Simulation summary

[LDA] trigonal NbW2ReS8 in P3m1 (remark: doubtful): net magnetization = 0.0 μB per atom
[r2SCAN] rhombohedral Pr2TiAlO6 in R-3: net magnetization = 0.5 μB per atom
[HSE03] iron(II) chloride, ultrathin sheet, on the lattice of FeBr2: net magnetization = 1.3 μB per atom
[PBEsol] tetragonal Fe6PtPd in P4/mmm, +3.6% shear strain between [100] and [001]: net magnetization = 2.1 μB per atom
[PBEsol] tetragonal Rb3RuF6 in I4/mmm: net magnetization = 0.1 μB per atom
[AM05] tetragonal NiMn2Zn in P4/mmm: net magnetization = 1.8 μB per atom
[optB88-vdW] TiTaN2O in Fmmm: net magnetization = 0.2 μB per atom
[PBE] Mn3Ni6InGa2 in P-3m1, -2.4% biaxial strain in the (0001) plane: net magnetization = 1.0 μB per atom
[AM05] rhombohedral Na2MoCl3Br3 in R3m: net magnetization = 0.2 μB per atom
[HSE06] tetragonal Fe2OSe in I-4m2 (remark: not the ground state): net magnetization = 1.9 μB per atom
[PBE] trigonal CuCo2Ni in P3m1: net magnetization = 0.9 μB per atom
[PBE] TiMnGa2 in Cmmm, +2.25% biaxial strain in the (001) plane: net magnetization = 0.6 μB per atom
[PBEsol] CoPdAgIn in F-43m, at 4 GPa: net magnetization = 0.4 μB per atom
[r2SCAN] orthorhombic La2YMn2O7 in Cmcm: net magnetization = 0.0 μB per atom
[PBE+U] tetragonal lithium hexafluoromanganate(IV) in P4_2/mnm, -2.4% biaxial strain in the (001) plane: net magnetization = 0.3 μB per atom
[r2SCAN] hexagonal Cs3FeNi2F9 in P6_3/mmc: net magnetization = 0.0 μB per atom
[PBE] rhombohedral CrFe3O6 in R3, -2% biaxial strain in the (0001) plane: net magnetization = 0.2 μB per atom
[PW91] TiVO4 in Cmmm, +1% uniaxial strain along [001]: net magnetization = 0.2 μB per atom
[PBEsol] HfCrN2 in P3m1, on the lattice of HfWN2: net magnetization = 0.6 μB per atom
[PBEsol] rhombohedral NiCu in R-3m, on the lattice of IrCu: net magnetization = 0.1 μB per atom
[r2SCAN] trigonal Co3Ni4Cu3 in P3m1, -1% biaxial strain in the (0001) plane: net magnetization = 0.8 μB per atom
[PBEsol] cubic BaSrMnWO6 in F-43m, at 8 GPa (remark: doubtful: the k-mesh, or the interpolation on it, may be too coarse): net magnetization = 0.3 μB per atom
[PBEsol] Hf4CrCN4 in R3m, on the lattice of Hf4TiCN4: net magnetization = 0.2 μB per atom
[optB86b-vdW] tetragonal Ge2CoZnS4 in P4/mmm (remark: doubtful): net magnetization = 0.1 μB per atom